With ωB97M-V/SMD//B3LYP-D4, we obtain for the first transition state in the aqueous cleavage of the In-O bond of [In(OH)3-OSi(OH)3]⁻ (a cluster model of a silicate of In) by HF with H3O⁺ (3 further explicit waters, etchant at 1 mol/L, its parts already together, a path on which the metal first binds the new group; at this point: In-F forms) a In-O Wiberg bond order (bond to the leaving group) of 0.45 and a In-F Wiberg bond order (forming bond) of 0.15.
With r2SCAN ΔSCF, we obtain for a Ga atom (neighbours O at 1.80, 1.85, 1.85 and 1.91 Å; nearest metal Zn at 2.85 Å; 2.08 Å from the defect) at an O vacancy (charge +2; the missing O was bonded to 3 Ga and 1 Zn; nearest metals Ga at 2.1 Å, Ga at 2.3 Å, Ga at 2.3 Å, Zn at 2.4 Å and Ga at 3.0 Å) in amorphous In-Ga-Zn oxide (In:Ga:Zn = 1:3:2) (remark: not checked against measurements; a learned potential made the glass; without the cell's charged background, about 0.2 eV higher per unit of positive charge) a core-level Ga 2p binding-energy shift (relative to its element's mean in the defect-free film) of 0.68 eV.
With r2SCAN+rVV10, we obtain for the reaction In-O + HCl → In-Cl + H-O of one molecule with one In-O bond in In2O3 glass (one site selected for a low-lying product, d(In–O) = 2.02 Å, ∠In–O–In = 91° and 119° involving this bond, attacked In with 5 O neighbors, leaving O with 3 In) (remark: a learned potential made the glass) a calculated gap of the cell at Γ (before the molecule comes) of 1.13 eV.
Calculations on Sb on Si's site next to Te on Si's site in diamond cubic Si in Fd-3m (net spin 0 μB at charge +3 and 1 μB at charge +2) with HISS (remark: the pair isn't bound at some charges; such barriers missed their lab check, and real ones can be far lower) yield a Marcus capture barrier (electron capture at charge +3) of 0.90 eV, a classical capture barrier from the configuration-coordinate curves (hole capture at charge +2) of 0.00 eV and a Marcus capture barrier (hole capture at charge +2) of 0.00 eV.
With PBEsol on HSE06 geometries, we obtain for Nb_Hf–Sn_Hf in m-HfO2 (charge -2, spin 1/2, about C1 symmetry, nucleus: O with 1 Nb at 2.04 Å and 2 Hf at 2.07 to 2.13 Å, 2.04 Å from the atom with the most spin) an isotropic ¹⁷O hyperfine coupling a of 3.94 MHz, an axial ¹⁷O hyperfine coupling b (A∥ = a + 2b) of -3.73 MHz, a quadrupole coupling eQVzz/h of ¹⁷O of 1.53 MHz and a net spin on the atom (in its Voronoi cell) of 0.039 electrons.
Calculations on gaseous FeOCl2 (name: dichlorooxoiron) with G0W0@ωB97X-D3(BJ)//ωB97X-D3(BJ) (remark: not checked against measurements) yield a binding energy of occupied level 19 (counted from the highest, with levels of like energy grouped) of 16.7 eV, a binding energy of occupied level 20 (counted from the highest, with levels of like energy grouped) of 25.3 eV, a binding energy of occupied level 21 (counted from the highest, with levels of like energy grouped) of 29.2 eV and a binding energy of occupied level 22 (counted from the highest, with levels of like energy grouped) of 30.2 eV.
Calculations on the point defect Ir_Ga in zinc-blende GaAs in F-43m (total magnetization (μB): 0 for q = +2, 1 for q = +1) with DD-r2SCAN (remark: such values missed their lab check) yield an emission width at 0 K (electron capture at charge +2) of 0.11 eV.
Calculations on a Ga atom (bonded to 4 O; 2.86 Å from the defect) at interstitial H (charge +1; as a hydroxyl; nearest metals Ga at 2.4 Å, Zn at 2.5 Å, Zn at 2.5 Å, Ga at 2.6 Å and Ga at 2.8 Å) in amorphous Ga-Zn-O with Ga:Zn = 5:1 with LAK on r2SCAN geometries (remark: such values missed their lab check; a learned potential made the glass) yield a quadrupole coupling C_Q of ⁷¹Ga of 12.0 MHz.